DFT results

DFT (LDA) gives ZnO (wurtzite), Al content 4.17% of cation sites, compensating cation vacancies 2.08% of cation sites (stress-free, one quasi-random Zn45Al2O48 cell, uniform polarization reversal through the layered hexagonal structure) a spontaneous polarization (half the charge switched along c) of 88.2 μC/cm².
DFT (LDA) predicts that Zn₀.₆₇Mg₀.₃₃O (wurtzite), Al content 12.5% of cation sites, compensating cation vacancies 6.25% of cation sites (stress-free, one quasi-random Zn23Mg16Al6O48 cell, uniform polarization reversal through the layered hexagonal structure) has a spontaneous polarization (half the charge switched along c) of 82.1 μC/cm².
DFT (r2SCAN) gives wurtzite Al₀.₆₇Sc₀.₃₃N alloyed with Y at 16.7% of the cation sites ((0001) film at +1% biaxial strain, one quasi-random Al24Sc16Y8N48 cell, uniform polarization reversal through the layered hexagonal structure) a spontaneous polarization (half the charge switched along c) of 83.7 μC/cm².
DFT (r2SCAN) predicts that O-doped wurtzite AlN with O on 6.25% of anion sites and charge-compensating vacancies on 2.08% of cation sites ((0001) film at +3% biaxial strain, Al47N45O3 cell, uniform polarization reversal through the layered hexagonal structure) has a spontaneous polarization (half the charge switched along c) of 116.7 μC/cm².
DFT (r2SCAN) predicts that wurtzite GaN with Gd on 33.3% of the cation sites ((0001) film at +3% biaxial strain, one quasi-random Ga32Gd16N48 cell, uniform polarization reversal through the layered hexagonal structure) has a spontaneous polarization (half the charge switched along c) of 93.3 μC/cm².